formula & case & functional & remark & result \\
\hline
a-In-Ga-O (cation ratio In:Ga = 1:1) & O atom (bonded to 2 In and 1 Ga; 3.43 Å from the defect) at interstitial H (charge +1; as a hydroxyl; nearest metals In at 2.7 Å, In at 2.7 Å, In at 2.9 Å, Ga at 2.9 Å and In at 3.0 Å) & DFT-r2SCAN & such values missed their lab check; a learned potential made the glass & quadrupole coupling C_Q of ¹⁷O 4.68 MHz; field-gradient asymmetry η 0.48 \\
reaction IrO(cod)* → IrO* + cod* on Ir(211) & cod: 1,5-cyclooctadiene & harmonic transition-state theory on r2SCAN+rVV10//rev-vdW-DF2 & the same calculation in rev-vdW-DF2 missed its lab check on barriers & log10 of the forward rate constant in s⁻¹ (200 °C) 2.8; log10 of the forward rate constant in s⁻¹ (300 °C) 4.7; log10 of the forward rate constant in s⁻¹ (400 °C) 6.1; log10 of the backward rate constant in s⁻¹ (300 °C, per site at unit coverages) -1.5 \\